{"formula": "rhombohedral ruthenium cobalt palladium silicide Ru2CoPdSi8", "sg": "R3m, No. 160", "case": "at 3 GPa", "xc": "DFT-PBEsol", "volume [Å³/atom]": 14}
{"formula": "orthorhombic Al3P2As", "sg": "Imm2, No. 44", "case": "+2.4% equibiaxial strain in (001)", "xc": "DFT-PBE", "volume [Å³/atom]": 22}
{"formula": "orthorhombic HfGeSi2O8", "sg": "Pmm2, No. 25", "xc": "rVV10", "volume [Å³/atom]": 11}
{"formula": "rhombohedral BiSbTe3", "sg": "R3m, No. 160", "xc": "DFT (LDA)", "volume [Å³/atom]": 32}